formula  symmetry  method  formation energy [eV/atom]
double perovskite Ca2ScNbO6  -  DFT (r2SCAN)  -3.4
Ni2Te  R-3m, rhombohedral  DFT (r2SCAN)  -0.1
Cs2LiLaSb2  P-4m2, tetragonal  DFT (r2SCAN)  -0.9
(S2Cl)(AsF6)  P1, triclinic  r2SCAN+D4  -1.6
Sr2MgGe2O7  P-421m  PBE0  -2.5
sodium vanadium jarosite (NaV3(SO4)2(OH)6)  -  r2SCAN+U  -1.8
Ba3Fe4MoO12  R3  r2SCAN+U  -2.3
TlCr3O8  C2/m, monoclinic  r2SCAN+U  -1.8